Computed values

Y2BiNpO8 (Cmmm, #65) was studied in r2SCAN meta-GGA, where its energy above hull (E_hull) equals 81 meV per atom, its cohesive energy E_c equals 6.01 eV per atom, its mass density equals 7.02 g/cm3 and its E_form (SOC) equals -2.860 eV per atom.
Within r2SCAN meta-GGA, Ga4As3N (P-43m, #215) is found to have a real part of the dielectric constant at a wavelength of 633 nm of 9.7 and an imaginary part of the dielectric function at 633 nm of 3.0.